compound & space group & case & method & residual resistivity [μΩ cm] & residual resistivity per defect concentration [μΩ cm per % of sites] \\
\hline
Ru & P63/mmc & randomly placed Hf atoms on Ru sites, 3.1 per 100 lattice sites, atoms at rest, averaged over directions & r2SCAN + Kubo-Greenwood on PBEsol geometries & 13.3 & 4.3 \\